Calculated properties

According to r2SCAN, from the Fermi surface, Sc8ZrN6 (R-3) has an average plasma frequency ω_p of 3.15 eV. According to r2SCAN, from the Fermi surface, Ti2Ge (P63/mmc) has an average plasma frequency ω_p of 0.65 eV.